Simulation summary

## InSn2Sb in I-42d, no. 122
the relaxation of a second structure type (r2SCAN+rVV10) results
DFT Eg(α-NaFeO2 type) − Eg(original phase): 0.00 eV
ΔV/V0 (original phase → α-NaFeO2 type): -19.8 %

## chalcopyrite-type zinc silicon phosphide
the relaxation of a second structure type (r2SCAN) results
DFT Eg(α-NaFeO2 type) − Eg(original phase): -1.56 eV
ΔV/V0 (original phase → α-NaFeO2 type): -17.8 %